DFT-r2SCAN gives triclinic C2HfMn2 [P-1, No. 2] a ΔEf of -0.4 eV per atom. r2SCAN+rVV10 predicts that Sb2SiSe5 [P21/c] has a theoretical direct band gap of 0.74 eV. DFT-r2SCAN predicts that triclinic O19V8 [P1, No. 1] has a V/N of 11 A^3/atom. DFT-r2SCAN predicts that the (001) surface of I2O5 [P21/c] has an ionization energy of 7.6 eV. DFT-r2SCAN gives triclinic Mn3Ni2O8 [P-1, No. 2] a modulus of rigidity of 98 GPa and a tensile modulus of 248 GPa. DFT-r2SCAN gives rhombohedral Be6C4OSc2 [R-3m, No. 166] a modulus of rigidity of 185 GPa and a tensile modulus of 422 GPa. r2SCAN+U predicts that monoclinic LiO2V [C2/m, No. 12] (remark: the magnetic order is undecided) has a maximum local magnetic moment of 1.48 Bohr magnetons and a μ_0M_s of 0.00 T. r2SCAN+rVV10 predicts that Cu3SF [P213] has a net magnetic moment μ of 0.0 Bohr magnetons per atom. DFT-r2SCAN gives a (1 1 0)-oriented monoclinic AsO5V surface [Cc, No. 9] (remark: may be polar) a surface energy γ of 0.4 J/m². DFT-r2SCAN gives monoclinic CaSe3Zr [P2/m, No. 10] a theoretical density of 4.36 g/cm³, an E_compound − E_competing phases of 20 meV per atom and a cohesive energy of 4.93 eV per atom. DFT-r2SCAN predicts that orthorhombic IrW [Pnma, No. 62] has a modulus of rigidity of 188 GPa and a tensile modulus of 480 GPa. DFT-r2SCAN predicts that WPt3 [Pm-3m] has a V/N of 15 A^3/atom.